Calculated properties

At the r2SCAN+rVV10 level, the (111̄) facet of AgBaAsS₃ (C2/m, #12) (top layer a half-occupied layer of S, then As, from the bulk band edges) shows an EA of 4.86 eV. At the DFT-HSE06 level, the (010) surface of CaGeO3 perovskite (Pnma) (ending in O over Ge, from the bulk band edges) shows an EA of 4.30 eV.